Computed values

[r2SCAN] CdZn₃In₂Al₂As₄S₄ [P1]: average volume per atom = 23.1 Å^3/atom
[r2SCAN+rVV10] CuB₂C₈N₈ [C2/m]: average volume per atom = 14.7 Å^3/atom
[r2SCAN] Mg4Si7O18 [Cccm]: average volume per atom = 13.2 Å^3/atom
[r2SCAN] Ta27Fe24Si [R-3m]: average volume per atom = 14.7 Å^3/atom
[r2SCAN] Hf₃Si₃SbAs₂ [C2/m]: average volume per atom = 18.4 Å^3/atom
[r2SCAN+rVV10] PdInTe₂ [P3̄m1]: average volume per atom = 29.6 Å^3/atom
[r2SCANh] Al₁₅Sn₈SbO₃₂ [P1]: average volume per atom = 14.3 Å^3/atom
[r2SCAN] Sc₄Zr₂C₅ [C2/m]: average volume per atom = 14.6 Å^3/atom